First-principles data

| Formula | Symmetry | System | Method | Valence band maximum below the vacuum level [eV] |
|---|---|---|---|---|
| ordered Ga$_{0.2}$Al$_{0.8}$N | R3m, rhombohedral | (11$\bar{2}$0) slab | DFT-r2SCAN | 5.7 |